gaseous Cr(CO)4, name: tetracarbonylchromium; ωB97X-D3(BJ); shortest Cr-C distance (center to ligand): 1.832 Å; longest Cr-C distance (center to ligand): 1.913 Å; smallest C-Cr-C angle: 88 degrees; largest C-Cr-C angle: 176 degrees